Computed values

Task: estimate the PBEsol result for the band of the symmetric C-H stretch of CH2 bonded to C and Mo (one mode per cell) at the reacting site after the step O-MoCl4* + BEt3 → O-MoEtCl3* + BEt2Cl (earlier: MoCl5 binds at O-H and loses Cl as HCl) on α-cristobalite SiO<sub>2</sub>(101) with a single-silanol density of 4.9 nm⁻² (1.6 nm² cell) (remark: the product may have lower forms).
Answer: average length of the stretching bonds 1.098 angstrom